| Crystal | Case | Theory | Remark | Franck–Condon energy EFC in final charge state +3, from the ground-state geometry of initial charge state +2 [eV] | SHR in charge state +3, from the geometry of charge state +2 | Effective phonon energy at charge +3, +3/+2 configuration coordinate [meV] | Franck–Condon energy EFC in final charge state +2, from the ground-state geometry of initial charge state +3 [eV] | SHR in charge state +2, from the geometry of charge state +3 | Effective phonon energy at charge +2, +3/+2 configuration coordinate [meV] |
|---|---|---|---|---|---|---|---|---|---|
| monoclinic HfO2 | Tc at the Hf position, M_tot = 0 μ_B at q = +3, M_tot = 1 μ_B at q = +2 | HISS | such values missed their lab check | 0.93 | 23 | 33 | 1.03 | 26 | 33 |